First-principles data

| Formula | Symmetry | Case | Theory | Remark | Formation energy [eV atom⁻¹] | experiment |
|---|---|---|---|---|---|---|
| TaS2 | R-3m | sheet, 1 layer | SevenNet-0 (machine-learned potential) | doubtful: it includes the strain energy of another functional's geometry | -1.0 | - |
| In4P2AsSb | Cm, monoclinic | - | PET-OMat-S (machine-learned potential) | - | -0.2 | - |
| Hg5Se4Te | I-4m2, tetragonal | - | PBEsol+D3 | - | -0.2 | - |
| AlCo3Fe2 | P4/mmm, tetragonal | - | PET-OMat-S (machine-learned potential) | - | -0.2 | - |
| Ga8Te3Se3S2 | Pm | - | PET-OMAD-S+D3(BJ) (machine-learned potential) | - | -0.4 | - |
| Ga3Se2S | Cm | - | PET-MAD-S 1.6+D3(BJ) (machine-learned potential) | - | -0.7 | - |
| Zn2SrAsSb | P3m1, trigonal | - | PBEsol | - | -0.5 | - |
| In2Ga2TeSe3 | Fmm2 | - | RPBE | doubtful: it includes the strain energy of another functional's geometry | -0.4 | - |
| WN | P63mc | - | rSCAN | doubtful: it includes the strain energy of another functional's geometry | -0.2 | WN (δ, WC-type, P-6m2): formation enthalpy -24.5 kJ/mol (298 K) |
| GaInAl2O6 | R3, rhombohedral | - | MS2 | doubtful: it includes the strain energy of another functional's geometry | -2.4 | - |
| InAgGe2O6 | R-3, rhombohedral | - | MACE-MPA-0 (machine-learned potential) | - | -1.4 | - |
| Ag6Sc3Na3As4P2 | P321, trigonal | - | PET-MAD-S 1.6 (machine-learned potential) | - | -0.6 | - |
| Pt6SiGe2 | P-6, hexagonal | - | PBEsol | - | -0.5 | - |
| BiNbLi2O6 | R-3, rhombohedral | - | MACE-MPA-0 (machine-learned potential) | - | -2.0 | - |
| PbIn4Te3 | I4/mcm, tetragonal | - | PET-OMat-S (machine-learned potential) | - | -0.3 | - |
| CuNb | P6_3/mmc, hexagonal | - | RPBE | doubtful: it includes the strain energy of another functional's geometry | 0.6 | - |